amorphous indium gallium zinc oxide with an atomic ratio of In:Ga:Zn = 4:1:1, O atom (bonded to 3 In; 3.16 Å from the defect) at an O vacancy holding one H (charge +1; as H on metal; the missing O was bonded to 4 In; nearest metals In at 2.1 Å, In at 2.2 Å, In at 2.3 Å, In at 2.8 Å and In at 3.8 Å) by LAK on r2SCAN geometries (remark: such values missed their lab check; a learned potential made the glass) → ¹⁷O quadrupolar coupling constant C_Q 4.77 MHz
zinc-blende InP (space group F-43m), P on In's site next to Se on P's site, charge +1, atom: Se with 3 In at 2.61 to 2.62 Å and 1 P at 3.12 Å, part of the defect by PBEsol ΔSCF on r2SCAN geometries (remark: such values missed their lab check, which had only other elements; one k-point can split like atoms by about 0.3 eV) → Se 3d binding energy minus that of selenium substituting for phosphorus in charge state +1 -0.74 eV
aqueous oxidation of the Si-H bond of Si(CH3)3-H (a cluster model of hydrogen-rich SiC or SiCO) by peracetic acid, extra explicit H2O: 3, etchant: 1 mol/L, mechanism: one-step oxidation by ωB97M-V/SMD//B3LYP-D4 (remark: this method missed its lab check) → Gibbs free energy of the reactant complex relative to the separated reactants at 25 °C 21.5 kJ mol⁻¹, G$_{rel}$ of the product complex (25 °C, reference: infinitely separated reactants) -423.2 kJ mol⁻¹
hydroxylated monoclinic HfO2(001), with 7.6 bridging OH per nm², then modified (OH replaced by F: 5.7 per nm²), recoil ejection of HfF from the surface, Hf at z$_{top}$ − 1.16 Å (z$_{top}$ = highest atom), HfF kicked as one unit along the outward normal with its shared ligands, bonded to the surface via 4 Hf-O, 1 Hf-F and 1 F-Hf, A = 1.06 nm², T = 0 K by r2SCAN (remark: not checked against measurements) → energy to remove a neutral HfF fragment to infinity without any relaxation 20.67 eV
N-modified Mo(100) (7.6 N nm⁻² added to the bare surface), recoil ejection of N from the surface, momentum imparted along the outward normal to N lying 0.03 Å below the uppermost atom and held to the surface by 4 N-Mo bonds, 0.79 nm² surface cell at 0 K by PBEsol on r2SCAN geometries (remark: the same calculation in r2SCAN missed its lab check on differences between elements' cohesive energies) → vertical dissociation energy for removing a neutral nitrogen atom at fixed geometry 7.91 eV
fluorine transfer to the surface (TiF$_4$* → TiF$_3$* + F*) on Si-terminated C54-TiSi$_2$(111) with an initial I adatom density of 5.9 nm⁻², periodic surface cell of 1.36 square nanometres by RPBE//rev-vdW-DF2 (remark: the layer has a lower arrangement that the search missed; the surface itself rearranges; a lower path, on which other bonds change too, may exist; DFT didn't follow the whole path; the reactant is unbound in this method, so this means little) → activation energy from the adsorbed reactant 3.06 eV
OH-terminated α-cristobalite SiO$_2$(101) with 4.9 single Si-OH groups per nm², band of the C-C stretch of CH bonded to two C and Hf (the lower in wavenumber of 2 such; one mode per cell) at the reacting site after the step O-H* + Hf(MeCp)2Me(OMe) → O-Hf(MeCp)Me(OMe)* + MeCpH, slab model with a cell area of 1.6 nm² by PBEsol (remark: not checked against measurements; the product may have lower forms) → out-of-plane IR intensity per cell 1.1 km/mol
cubic diamond (carbon), Au on a lattice site, charge +1, spin 1, about C3v symmetry, nucleus: C with 4 C at 1.52 to 1.55 Å, 3.89 Å from the atom with the most spin, mean of 3 alike by PBEsol on HSE06 geometries → ¹³C isotropic hyperfine parameter a$_{iso}$ 8.77 MHz, dipolar ¹³C hyperfine coupling constant T (A∥ = a$_{iso}$ + 2T) 1.39 MHz, Voronoi spin population of the atom 0.021 electrons
an interstitial O2 molecule in amorphous Ga-Zn oxide (Ga:Zn = 2:1), Fermi level at the conduction band minimum, against O2 gas by HSE06 (relaxed in HSE06) (remark: a learned potential made the glass; not checked against measurements, and a related check on crystals missed; without dispersion) → formation energy SD over void-adjacent sites (net charge 0) 0.34 eV, formation energy SD over void-adjacent sites (net charge -1) 0.33 eV, formation energy SD over void-adjacent sites (net charge -2) 0.50 eV
reaction AlCpCl* → Al(Cp)* + Cl* on Al-terminated D023-ZrAl3(110) by harmonic transition-state theory on rev-vdW-DF2 (remark: this method missed its lab check on barriers) → log10 k$_f$(200 °C) in s⁻¹ 11.1, log10 k$_f$(300 °C) in s⁻¹ 11.4, log10 k$_f$(400 °C) in s⁻¹ 11.7, log10 of the reverse rate constant in s⁻¹ at 300 °C, per site at unit coverages 11.1
initially bare Si0.5Ge0.5(100), with buckled dimers (p(2×2)), after adsorbing 4.9 H per nm², reaction 1/2 H2(g) → H(surface), 1.23 nm² cell by RPBE//r2SCAN+rVV10 (remark: r2SCAN+rVV10 missed its lab check on metals; one random arrangement of the alloy) → mean energy of reaction for building up this coverage from zero -0.59 eV, average ΔE of reaction over the coverage range from 3.3 per nm² to the present coverage -0.61 eV
the aqueous cleavage of the Si-O bond of Si(OH)3-OSiH3 (a cluster model of SiO2) by acid hydrolysis with H3O⁺, 4 further explicit waters, etchant at 1 mol/L, associative path by r2SCAN-D4/SMD//B3LYP-D4 (remark: this method missed its lab check; probably too high, as the hydronium must stay beside the bond) → Gibbs free energy of the reactant complex relative to the separated reactants at 25 °C 19.7 kJ mol⁻¹, Gibbs free energy at 25 °C of adduct intermediate Int1 referenced to the infinitely separated reactants 59.0 kJ mol⁻¹, ΔG(separated reactants → adduct Int2) at 25 °C 76.7 kJ mol⁻¹, G(TS3) − G(separated reactants) at 25 °C for Si–O bond breaking with 2 H transfers 74.9 kJ mol⁻¹, G$_{rel}$ of the product complex (25 °C, reference: infinitely separated reactants) 36.1 kJ mol⁻¹